{"formula": "Ge (Fd-3m) with N on 1.56% of the Ge sites (6.8×10²⁰ cm⁻³)", "case": "periodic array of neutral dopants, at the undoped r2SCAN lattice, no spin-orbit coupling, conduction band edge taken at L", "xc": "r²SCAN", "remark": "not checked against measurements", "Γ-valley offset from the conduction band edge in the undoped material [eV]": -0.061, "E_c(0.81 ΓX) − E_CBM in the undoped host [eV]": 0.346}
{"formula": "clean RuAl(110)", "case": "surface Ru atom (bonded to 2 H, 6 Al and 4 Ru; 0.1 Å above the adsorbate-free surface's top heavy atom) beside reacted CoCp2 (split into C10H8Co (on Ru) and 2 × H (on Ru)), surface coverage 1.00 nm⁻²", "xc": "PBEsol ΔSCF on r²SCAN+rVV10 geometries", "remark": "its lab check passed, but had no case like this; other products may be lower", "Ru 3d5/2 relative binding energy (substrate line set to zero) [eV]": 0.15}
{"formula": "the gas-phase ligand exchange MoOCl4 + Al(C2H5)3 → MoO(C2H5)Cl3 + Al(C2H5)2Cl", "xc": "r²SCAN-D4//ωB97X-D3(BJ)", "remark": "not checked against measurements", "298 K activation enthalpy for the singlet channel measured from the separated-reactant asymptote [kJ mol⁻¹]": -31.9}
{"formula": "InGaZnO4 in the amorphous state", "case": "O atom (bonded to 1 In and 2 Ga; 3.11 Å from the defect) (the higher in shift of 2 such) at an O vacancy holding one H (charge -1; as H on metal; the missing O was bonded to 3 In and 1 Zn; nearest metals Zn at 1.6 Å, In at 1.9 Å, In at 2.4 Å, In at 2.4 Å and Ga at 3.5 Å)", "xc": "r²SCAN", "remark": "not checked against measurements; a learned potential made the glass; metals trap two of the electrons, and in HSE06 such forms are almost never as stable as charge +1; without the cell's charged background, about 0.2 eV higher per unit of positive charge; with the core hole its sign may differ", "initial-state chemical shift of the O 1s binding energy from its mean in the defect-free film [eV]": 0.45, "initial-state contribution to the O 1s binding energy shift, referenced to the same atom with no defect present [eV]": -0.01}
{"formula": "aqueous conversion of [RuO2F3(H2O)]⁻ (distorted octahedral, triplet) to [RuO2F3]⁻ (trigonal bipyramidal, triplet)", "case": "H₂O(l) used to balance the equation", "xc": "r²SCAN-D4/SMD//B3LYP-D4 with no outer waters", "remark": "not checked against measurements", "ΔG° at 25 °C [kJ mol⁻¹]": -3.9}
{"formula": "SiMeCl3 adsorbed on bare Rh(111)", "case": "coverage 1.01 per nm², reacted: split into SiCH3Cl2 (on Rh) and Cl (on Rh), 1 Si-Cl bond opened", "xc": "vdW-DF2", "remark": "the same calculation in r2SCAN+rVV10 missed its lab check; other products may be lower", "ΔE_ads, reactive, from the gas phase (exothermic < 0) [eV]": -1.40}
{"formula": "(110)-oriented silicon in which every top surface atom carries one H atom", "case": "etch step (*Si)(*SiH)2SiF + HF(g) + HF(g) → (*Si)(*SiH)SiF2 + *SiH2 + HF(g) (HF breaking the Si-Si chain bond, with a second HF as the proton's relay), 1.25 nm² supercell", "xc": "rev-vdW-DF2//r²SCAN+rVV10", "remark": "r2SCAN+rVV10 missed its lab check on barriers; a lower path may exist", "forward barrier from the adsorbed state [eV]": 1.93, "E_TS (relative to separated reactants) [eV]": 1.25, "E_a,rev (from adsorbed products) [eV]": 1.77}
{"formula": "the gas-phase reaction SiF3(O2CH) → SiHF3 + CO2", "xc": "transition-state theory on PBE0-D3(BJ)", "remark": "not checked against measurements", "log10 of the first-order rate coefficient at the high-pressure limit, in s⁻¹, at 200 °C": -11.6, "log10 of the first-order rate coefficient at the high-pressure limit, in s⁻¹, at 300 °C": -7.3, "log10 of the first-order rate coefficient at the high-pressure limit, in s⁻¹, at 400 °C": -4.3}